First-principles data

According to HSE06 hybrid DFT, Tl4Sn3O8 (space group P-3m1) (carriers: holes) has a hole mass mh along the lowest-mass direction with the HSE06 hybrid functional of 1.39 m_e, a mh* in the heaviest direction (HSE06) of 5.28 m_e, a HSE06 density-of-states hole mass mdh of 4.41 m_e, an assured HSE06 hole DOS effective mass of 4.41 m_e, a HSE06 hole complexity factor of 2 and an assured Nv*K* for holes (HSE06) of 2.